Calculated properties

At the DD-PBE0 on r2SCAN+rVV10 geometries level, anatase TiO₂:Mg,Sb (4 Mg and 8 Sb at Ti sites, 12-formula-unit cell) (lowest arrangement found, stress-free, space group Cm) (remark: not checked against measurements) shows a calculated electronic band gap of 3.6 eV. According to HSE06 on r2SCAN+rVV10 geometries, rock salt ZnO with In on 12.5% of the cation sites and compensating vacancies on 6.25% of the cation sites (stress-free, one quasi-random Zn39In6O48 cell) (remark: this method missed its lab check) has a calculated electronic band gap (counting any defect levels) of 2.5 eV. According to HSE06 on r2SCAN+rVV10 geometries, P21/c ZrO₂ with 12.5% of the cations replaced by Y and 6.25% by W (stress-free, one quasi-random Zr26Y4W2O64 cell) (remark: not checked against measurements) has a calculated electronic band gap (counting any defect levels) of 3.9 eV. At the HSE06 on r2SCAN+rVV10 geometries level, Sr+Ta co-substituted Hf₀.₅Zr₀.₅O₂ with the tetragonal P42/nmc structure (cation-site fractions: 3.12% Sr, 6.25% Ta) (stress-free, one quasi-random Zr15Hf14Ta2SrO64 cell) (remark: not checked against measurements; the tetragonal cell is distorted, and is tetragonal only on average) shows a calculated electronic band gap (counting any defect levels) of 5.3 eV. At the DD-PBE0 on r2SCAN+rVV10 geometries level, (Ga, Ta) co-doped BaTiO₃ perovskite (1 Ga and 1 Ta on Ti sites per 8 f.u.) (lowest arrangement found, stress-free, space group Cm) (remark: not checked against measurements) shows a calculated electronic band gap of 3.6 eV. According to rev-vdW-DF2, a bilayer of GaSe-type GaInS2 (S-In-Ga-S from the bottom) on GaSe in AbbA CaaC stacking (sites lettered from the bottom, anions in capitals, strained to a common lattice) (remark: not checked against measurements) has a calculated electronic band gap of 1.0 eV. According to HSE06 on r2SCAN+rVV10 geometries, the noncentrosymmetric orthorhombic Pca2₁ polymorph of ZrO₂ (clamped to the polar phase's (101) plane at +3% biaxial strain, in its own lowest orientation) (remark: not checked against measurements) has a calculated electronic band gap of 5.4 eV. According to HSE06 on r2SCAN+rVV10 geometries, GdScO₃ with the perovskite structure ((110) film at 0% biaxial strain, space group P-1) (remark: not checked against measurements; 4f levels left out) has a calculated electronic band gap of 6.2 eV. At the HSE06 level, polar orthorhombic Hf₀.₅Zr₀.₅O₂ (space group 29) with cation-site Na at 6.25% and compensating O vacancies on 4.69% of the O sublattice (stress-free, one quasi-random Hf15Zr15Na2O61 cell) (remark: not checked against measurements) shows a calculated electronic band gap (counting any defect levels) of 5.3 eV. At the PBEsol with spin-orbit coupling level, a CuInP2S6-type monolayer of CuInP2Se6 (at +4% biaxial strain, relaxed from a polar start, dipole pointing up) (remark: not checked against measurements) shows a calculated electronic band gap of 0.7 eV. At the DD-PBE0 on r2SCAN+rVV10 geometries level, Gd-substituted SrZrO₃ perovskite (2 Gd replacing Sr, 1 Sr vacancy, 8-f.u. cell) (lowest arrangement found, stress-free, space group Pm) (remark: not checked against measurements; 4f levels left out) shows a calculated electronic band gap of 5.9 eV. At the HSE06 on r2SCAN+rVV10 geometries level, Ce-alloyed polar Pca2₁ HfO₂ with Ce on 12.5% of cation sites (clamped to the polar phase's (111) plane at +2% biaxial strain, in its own lowest orientation, one quasi-random Hf28Ce4O64 cell) (remark: not checked against measurements) shows a calculated electronic band gap (counting any defect levels) of 3.8 eV.